Computed values

HSE06 run on SnGeSiO6 (space group P312) finished: calculated Eg = 4.21 eV
DD-r2SCANH with spin-orbit coupling run on LuOF (space group F-43m) finished: calculated Eg = 8.71 eV
r2SCANh run on GaSiCN (space group R3m) finished: calculated Eg = 3.16 eV
HSE06 run on SnSi (space group F-43m) finished: calculated Eg = 1.07 eV
r²SCAN run on Sr2CeHfO6 (strontium cerium hafnium oxide) (space group P2_1/c) finished: calculated Eg = 2.65 eV
HSE06+D3 run on ZrI2 (zirconium iodide) (space group P6_3/mmc) finished: calculated Eg = 0.87 eV [lab value: ZrI2 (α (β-MoTe2 type), P21/m): band gap 0.1 eV (approximate, electrical)]
HSE06 run on ordered WSe0.5S1.5 (space group P6_3/mmc) finished: calculated Eg = 1.53 eV
HSE06 run on TaSb3O8 (space group P-1) finished: calculated Eg = 3.49 eV